Formula	Space group	Case	Functional	Remark	Result
SiC	P63mc	As on Si's site at the threading edge (a-type) dislocation, 4H polytype, Burgers vector 1/3⟨11-20⟩, line along [0001], glide plane (1-100), lowest core structure found, one defect per 10.1 Å of line	DFT-r2SCAN	not checked against measurements	transition level above the bulk valence band (+1/0, at the core) 0.82 eV; transition level above the bulk valence band (0/-1, at the core) 1.17 eV
hexagonal GaN	P6_3mc	interstitial Na at the threading screw (c-type) dislocation, Burgers vector [0001], line along [0001], lowest core structure found, one defect per 10.4 Å of line	DFT-r2SCAN	not checked against measurements	transition level above the bulk valence band (+1/-1, at the core) 1.63 eV
hexagonal AlN	P6_3mc	Cd_Al at a c-type screw threading dislocation, Burgers vector [0001], line along [0001], lowest core structure found, one defect per 10.0 Å of line	DFT-r2SCAN	not checked against measurements	transition level above the bulk valence band (0/-1, at the core) 1.63 eV; transition level above the bulk valence band (0/-1, in the bulk) 0.66 eV
cubic AlAs	F-43m	Cu substituting for Al at the As core of a 90° Shockley partial, Burgers vector 1/6⟨112⟩, line along ⟨110⟩, glide plane (111), core structure: glide set, with the double-period reconstruction, one defect per 16.1 Å of line	DFT-r2SCAN	not checked against measurements	transition level above the bulk valence band (+1/0, in the bulk) 0.06 eV; transition level above the bulk valence band (0/-1, in the bulk) 0.41 eV; transition level above the bulk valence band (-1/-2, in the bulk) 0.95 eV
cubic InP	F-43m	As_In at the In core of the 90° Shockley partial dislocation, Burgers vector 1/6⟨112⟩, line along ⟨110⟩, glide plane (111), core structure: glide set, with the double-period reconstruction, one defect per 16.7 Å of line	HSE06 on r2SCAN geometries	not checked against measurements; includes the potential of a charged line, which depends on the cell	transition level above the bulk valence band (+2/+1, at the core) 1.19 eV; transition level above the bulk valence band (+1/0, at the core) 1.23 eV